Computed values

Formula  Symmetry  Case  Method  Remark  Result
one additional Co atom in a low-density amorphous SiO2 network  -  q = -1, midgap Fermi level, mean over the most stable site in each supercell  PBEsol on r2SCAN geometries  not checked against measurements; the glass is a bond-switching model  solution energy (against bulk Co) 5.87 eV; solution energy (against a free Co atom) 0.05 eV
amorphous In-Ga-Zn oxide (In:Ga:Zn = 1:1:4)  -  O atom (bonded to 2 In and 2 Zn; 3.34 Å from the defect) at an O vacancy holding two H (charge 0; as two H on metals; the missing O was bonded to 1 In, 1 Ga and 2 Zn; nearest metals Ga at 1.8 Å, Zn at 2.1 Å, In at 2.4 Å, Zn at 2.6 Å and Ga at 3.3 Å)  r²SCAN  such values missed their lab check; a learned potential made the glass  quadrupole coupling C_Q of ¹⁷O 3.28 MHz; field-gradient asymmetry η 0.32
zincblende indium(III) phosphide  -  defect pair of Si incorporated on the In sublattice and a H interstitial defect, charge 0, C3v symmetry, local vibrational mode: the 3rd highest of 7, 2-fold degenerate  r²SCAN  -  harmonic wavenumber 437 cm-1; harmonic wavenumber (64-site cell, one k-point) 431 cm-1; harmonic wavenumber (³⁰Si in place of ²⁸Si at the defect's Si) 429 cm-1
4H-silicon carbide  #186  Ti interstitial defect, 4H polytype, charge state +2, spin S = 2/2, scattering by free carriers excluded, 1·10²⁰ defects per cm³  HSE06 (partly with r2SCAN force constants) + T-matrix and Boltzmann transport  the same calculation in r2SCAN missed its lab check on dopants that give free carriers; the defect's scattering is probably a little low; leaves out scattering by the defect's spin or reorientation; from a small supercell, whose images affect the defect strongly  mean phonon-defect scattering rate (2 THz) 0.29 ns⁻¹; mean phonon-defect scattering rate (3 THz) 1.6 ns⁻¹; mean phonon-defect scattering rate (4 THz) 5.8 ns⁻¹; mean phonon-defect scattering rate (6 THz) 83 ns⁻¹; mean phonon-defect scattering rate (8 THz) 130 ns⁻¹; mean phonon-defect scattering rate (12 THz) 160 ns⁻¹
gas-phase reaction of RhF6 with CH3CH(CH3)OH to form Rh(CH3CH(CH3)O)F5 by proton transfer and HF elimination  -  -  ωB97M-V//ωB97X-D3(BJ)  this method missed its lab check on activation energies; spin-contaminated; part of the path wasn't followed, so the barrier may be higher  activation enthalpy at 298 K (from separated reactants, doublet path) -1.0 kJ/mol
water-induced Si–Cl bond scission in the Si(SiH3)3–Cl cluster model of post-halogen-etch Si in aqueous media  -  no-adduct direct mechanism, +1 explicit H2O, neat water  ωB97M-V/SMD//B3LYP-D4  this method missed its lab check; no saddle was found, so a constrained structure stands in for it  Gibbs energy of the transition state relative to the separated reactants (Si-O forms, Si-Cl breaks and H transfer, 25 °C) 84.3 kJ/mol
the transition state of the gas-phase protolysis PtF6 + (CH3)2NNH2 → Pt(CH3N(CH3)NH)F5 + HF  -  singlet path, step 2 of 2  ωB97X-D3(BJ)  -  magnitude of the imaginary frequency 78 cm-1; F-H distance (additional bond between the two reactants) 1.36 Å; F-H Mayer bond order (additional bond between the two reactants) 0.26; total Hirshfeld charge on the first reactant's atoms -0.87 e
bare cubic TaN(100), distorted  -  surface Ta atom (bonded to 5 N, and to C of the adsorbate; 0.4 Å below the adsorbate-free surface's top heavy atom; one of 2 alike) beside intact adsorbed W(CO)6, coverage 0.65 per nm²  r2SCAN on r2SCAN+rVV10 geometries  the thin slab distorts; the surface is metastable, as it has a lower form; a lower magnetic state wasn't used  Bader charge of Ta (ground state) 1.88 e; Bader charge of Ta (with the core hole, counting its charge) 1.39 e
titanium monosilicide (TiSi)  #62  titanium atoms randomly occupying silicon lattice sites, 24% Si-site defects, equivalent to 12.0 in every 100 lattice sites, spins initialized ferromagnetically  PBEsol  the lattice partly rebuilt itself on relaxing; a cell changed shape, which a film might not allow; relaxed without spin  typical distance from Si to the nearest Si 2.44 Å; typical distance from Si to the nearest Ti 2.53 Å; typical distance from Ti to the nearest Ti 2.68 Å
α-cristobalite SiO2(101) with 4.9 single silanols per nm²  -  band of the S-H stretch of SH bonded to Hf (one mode per cell) at the reacting site after the step O-HfBr3* + H2S → O-HfBr2(SH)* + HBr (earlier: HfBr4 binds at O-H and loses Br as HBr), 1.6 nm² cell  PBEsol  not checked against measurements; the product may have lower forms  infrared intensity (per cell, field normal to the surface) 0.0 km/mol
crystalline AlP (F-43m) containing 6.25 Cd_Al impurities per hundred Al sites (1.5×10²¹ cm⁻³)  -  non-SOC calculation, ordered array of neutral impurities, host at its undoped r2SCAN lattice constants  LAK on r2SCAN geometries  not checked against measurements  Fermi level below the valence band edge 0.152 eV; Fermi level below the conduction band edge 2.410 eV
organosilicate glass (SiCOH) with CH2 as a quarter of its bridges (modelled as Si32C16O48H32)  -  reaction Si-O + CH3OH → Si-OCH3 + H-O of one molecule with one Si-O bond, at one 1.63 Å bond picked for a low transition state, with the attacked Si bonded to 4 O, and the leaving O to 2 Si at an angle of 134° to the bond  rev-vdW-DF2 on r2SCAN+rVV10 geometries  not checked against measurements; the glass is a bond-switching model  energy of the molecule beside the bond before it reacts (relative to the free gas and the empty glass) -0.45 eV
w-ZnO with 2.08% Ge and 2.08% compensating vacancies on the cation sublattice  -  zero pressure, one Zn46GeO48 SQS, single-domain state  r2SCAN+rVV10  this method missed its lab check  piezoelectric constant d33 13.2 pm/V; piezoelectric constant d31 -6.6 pm/V; piezoelectric constant d15 -14.8 pm/V; piezoelectric constant d33,f of a clamped film (along c) 6.33 pm/V
bare Si0.5Ge0.5(100) in the p(2×2) buckled-dimer reconstruction  -  F atom (bonded to Si of the surface; one of 2 alike) of reacted SF6 (split into F3S (on Ge), F (on Ge) and 2 × F (on Si)), surface coverage 0.82 nm⁻²  r2SCAN ΔSCF on r2SCAN+rVV10 geometries  not checked against measurements; one random arrangement of the alloy; other products may be lower  core-level F 1s binding-energy shift (relative to F bonded to S in gaseous SF6) -4.56 eV; initial-state part of the F 1s shift (relative to F bonded to S in gaseous SF6) -1.99 eV; final-state (screening) part of the F 1s shift (relative to F bonded to S in gaseous SF6) -2.57 eV
pristine (-111) facet of m-HfO2  -  F atom (in F4Ta; bonded to Ta; one of 2 alike) of reacted TaF5 (split into F4Ta (on Hf and O) and F (on Hf)), surface coverage 0.76 nm⁻²  r2SCAN ΔSCF on r2SCAN+rVV10 geometries  its lab check passed, but had no case like this; other products may be lower  core-level F 1s binding energy (from the vacuum level of the adsorbate-free surface, calibrated to one measured line) 689.99 eV
HfSiO4  I41/amd  Fe on Hf's site, charge 0, spin 3, about C1 symmetry, nucleus: O with 1 Si at 1.63 Å, 1 Fe at 2.11 Å and 1 Hf at 2.26 Å, 2.11 Å from the atom with the most spin  PBEsol on HSE06 geometries  the ground state is unsure; not a gapped ground state in this method  isotropic ¹⁷O hyperfine coupling a -13.3 MHz; axial ¹⁷O hyperfine coupling b (A∥ = a + 2b) -1.24 MHz; net spin on the atom (in its Voronoi cell) 0.135 electrons
H diffusion along the (11-23)[1-100] symmetric tilt grain boundary in hcp Ru  -  -  r²SCAN  this method missed its lab check  migration barrier of the interstitial H (along [1-100]) 0.30 eV; migration barrier of the interstitial H (along [11-2-2]) 0.52 eV
Zn in place of Si near the interface of amorphous SiO2 atop amorphous InGaZnO4 in model 2  -  at a depth of 1.9 Å in amorphous SiO2 from interface 2, 4-fold coordinated by O  HSE06  one site in one model; a metastable level; includes a wider rearrangement of the stack; involves a charge at which the stack's own anions bond to each other; this method missed its lab check  transition level above valence band of amorphous InGaZnO4 (0/-1) 1.93 eV; transition level below conduction band of amorphous InGaZnO4 (0/-1) 0.69 eV; transition level above valence band of amorphous SiO2 (0/-1) 2.76 eV; transition level below conduction band of amorphous SiO2 (0/-1) 4.71 eV
H interstitial near the Ge(001) interface with HfO2  -  7.0 Å into the Ge from interface 1, the upper (001) face of Ge against HfO2, bonded to 2 Ge at charge +1, bonded to 1 Ge at charge -1  HSE06  one site in one model  net spin moment (charge state -1) 0.00 μB; length of the H atom's shortest bond, to Ge (charge state -1) 1.660 Å; intrinsic atomic orbital (IAO) charge of the H atom (charge state -1) -0.18 e
reactant complex for gas-phase abstraction from RhH(CO)4 by CF3 to give Rh(CO)4 and CHF3  -  calculated as a doublet  ωB97X-D3(BJ)  -  entropy at 298 K and 1 bar relative to the separated reactants -130.5 J/(mol K); total Hirshfeld charge on the first reactant's atoms -0.03 e; net spin population on the first reactant's atoms 0.01
O_i in a-In-Zn-O (In:Zn = 1:5)  -  site stable as a peroxide at charge 0, O coordinated by In (2.16 Å) and In (2.21 Å), its partner O by Zn (1.97 Å) and Zn (2.00 Å), with EF at the CBM and the chemical potential taken from ½O2  HSE06  a learned potential made the glass; not checked against measurements, and a related check on crystals missed; one site in one model; includes a lasting rearrangement of the glass  formation energy (charge -2) -1.13 eV
bare Ge(100) p(2×2) surface with tilted dimers  -  Cl atom (bonded to Mo, and to Ge of the surface; one of 4 alike) of intact adsorbed MoOCl4, surface coverage 0.78 nm⁻²  PBEsol ΔSCF on r2SCAN+rVV10 geometries  its lab check passed, but had no case like this; at best metastable, as a reacted form is lower  core-level Cl 2p3/2 binding energy (from the vacuum level of the adsorbate-free surface, calibrated to one measured line) 203.91 eV
phosphorus in place of an tungsten atom in amorphous W2N  -  arithmetic mean over sites  RPBE on r2SCAN geometries  not checked against measurements; a learned potential made the glass; some hops differ from the host atom's; sites were chosen for an easy hop of the host's atom  binding energy to a neighbouring W vacancy (positive if they attract) 0.21 eV
α-gallium(III) nitride  -  defect pair of Be incorporated on the Ga sublattice and a vacancy on the N sublattice, charge 0, atom: Be with 3 N at 1.70 Å, part of the defect  HSE06 ΔSCF on r2SCAN geometries  such values missed their lab check, which had only other elements  core-level Be 1s binding-energy shift (relative to Be on Ga's site at charge -1) 0.73 eV
CH3C(C)CH adsorbed on Al/Cu-terminated θ-CuAl2(101)  -  -  rev-vdW-DF2  this method missed its lab check  formation energy (against CH4(g) and H2(g)) 4.48 eV
Sb on Ti's site in amorphous TiB2  -  mean over sites  r²SCAN  a learned potential made the glass  Bader charge of Sb 0.29 e; Bader volume of Sb 18.2 Å³; magnetic moment of Sb 0 μB; distance from Sb to its nearest atom 2.37 Å
amorphous Si3N4 with F and NH surface densities of 4.3 and 4.3 nm⁻², respectively  -  etch step (*N)3SiF + HF(g) + NH3(g) → (*N)2SiF2 + *NH + NH3(g) (HF breaking the Si-N back bond, with NH3 as the proton's relay), cleavage of the 1.80 Å bond of the Si initially coordinated by F at 1.58 Å and N at 1.73, 1.77 and 1.80 Å, cell area 1.16 nm²  RPBE//r2SCAN+rVV10  not checked against measurements; its edge-sharing tetrahedra may be unusually reactive; one patch of a glass that a learned potential made; one site of one small amorphous model; the surface is metastable, as it has a lower form  reaction energy (from the separated reactants to the separated products) -1.57 eV; reaction energy (from the separated reactants to the adsorbed products, before desorption) -1.74 eV; desorption energy of the gaseous product 0.18 eV
Sr5Ti4O13:K,Ta (RP structure, 1 K_Sr and 1 Ta_Ti per 2 f.u.)  -  lowest-energy configuration found, zero stress, SG C2, ideal RP-cell axes a ≤ b  PBEsol on r2SCAN+rVV10 geometries  this method missed its lab check  optical permittivity along a 5.62; optical permittivity along b 5.62; optical permittivity along c 5.21
adsorbate-free Rh (111) facet  -  surface Rh atom (bonded to 9 Rh, and to C and Ru of the adsorbate; 0.2 Å above the adsorbate-free surface's top heavy atom) beside intact adsorbed Ru(EtCp)2, surface coverage 1.01 nm⁻²  PBEsol ΔSCF on r2SCAN+rVV10 geometries  its lab check passed, but had no case like this; partly dissociated, with a bond stretched by over 18%  core-level Rh 3d5/2 binding energy (from the Fermi level, calibrated to one measured line) 307.17 eV; core-level Rh 3d5/2 binding-energy shift (relative to the substrate's own line) -0.05 eV
gaseous SnCl(OEt)  -  name: chloro(ethoxo)tin  binary-encounter-Bethe (BEB) theory on G0W0 levels//ωB97X-D3(BJ)  this method missed its lab check  peak total electron-impact ionization cross section 15.4 Å²
solid Cd2(S2CNEt2)4  -  molecular crystal, sp. gr. P21/c, Z(primitive) = 2  rev-vdW-DF2  this method missed its lab check on differences between like compounds; melting and decomposition are ignored; this method overstates metal-organics' vapor pressures, on average over tenfold; this functional's sublimation energies depend on the pseudopotentials  log10 of the vapor pressure in Pa (200 °C) 0.1
InGaZnO4 (amorphous, initially bare) after HBr adsorption to a surface coverage of 12.0 per square nanometer  -  in-plane supercell area: 1.16 nm2  r2SCAN+rVV10  a rebuilt layer, which a real surface needn't reach; one patch of a glass that a learned potential made  mean Bader charge before the modification (lifted surface Ga bonded to 1 Br of the added atoms) 1.89 e; mean Bader charge after the modification (lifted surface Ga bonded to 1 Br of the added atoms) 1.81 e; mean length of the intact back bonds to O before the modification (lifted surface Ga bonded to 1 Br of the added atoms) 1.867 Å; mean length of the intact back bonds to O after the modification (lifted surface Ga bonded to 1 Br of the added atoms) 1.876 Å